rock-salt ScS [Fm-3m], (110) surface, 7.3 Å film
functional: r²SCAN+rVV10
density of states within about 0.2 eV of the Fermi energy: 0.558 states/eV per atom

BiSb3SeTe5 [Cm], (010) surface, 8.5 Å film
functional: DFT (PBE)
average nearest-neighbor distance ⟨d_NN⟩: 2.787 angstrom
film thickness measured between the outermost atomic centers: 10.16 angstrom
separation of the closest pair of atoms: 2.589 angstrom

molybdenum vanadium sulfide (MoVS₄), isolated sheet
functional: r2SCAN meta-GGA
work function: 6.12 eV

NbSiC₂ [P6₃mc]
functional: DFT-LDA
density of states within about 0.2 eV of the Fermi energy: 0.423 states/eV per atom
VRH shear modulus G: 95.28 GPa
Hill-averaged Young's modulus: 248.6 GPa
c11: 385.9 GPa
c12: 124.7 GPa
c13: 134.0 GPa

Au-Bi compound Au₂Bi [Fd3̄m], point defect Ag_{Bi}, 1 in 8
functional: DFT (PBE)
a: 8.040 angstrom
average distance from the dopant site to its 16 nearest neighbors: 3.326 angstrom
relative change in volume per atom: -1.540 %

zinc-blende cadmium oxide, (110)-oriented surface, 3.6 Å film
functional: PBE+D3(BJ)
electron affinity (EA): 4.64 eV

Cd₂ZnSeTe₂ [Imm2]
functional: PET-OMat-S (machine-learned potential)
VRH shear modulus G: 16.74 GPa
Hill-averaged Young's modulus: 44.09 GPa
Poisson's ratio (Hill): 0.317
polycrystalline longitudinal sound velocity: 3.389 km s⁻¹
S-wave velocity of the polycrystalline material: 1.755 km s⁻¹
elastic Debye temperature θ_D: 184.6 K

MgZnGe₄O₁₀ [Amm2]
functional: rigid-ion Morse (force field)
atomic volume: 10.7 Å³ per atom

manganese metagermanate ilmenite, point defect B_{Ge}, 1 in 8
functional: DFT (PBEsol)
remark: doubtful: the moment doesn't fit the electron count, so bands are partly filled on this k-mesh
total spin moment per cell: 0.528 Bohr magnetons
highest spin moment of any atom: 4.331 Bohr magnetons

ZrTa [Cmmm], (010) surface, 7.2 Å film
functional: DFT (PBEsol)
average nearest-neighbor distance ⟨d_NN⟩: 2.844 angstrom
film thickness measured between the outermost atomic centers: 4.980 angstrom
separation of the closest pair of atoms: 2.707 angstrom

Pd2Au3 [C2/m]
functional: EAM (force field)
VRH shear modulus G: 34.76 GPa
Hill-averaged Young's modulus: 97.80 GPa

GeSi₂ [C2/m], point defect V_{Si}⁰ (site 3 of 4), 72-atom cell, Ge-rich
functional: r2SCAN meta-GGA
remark: doubtful
energy of formation: 2.73 eV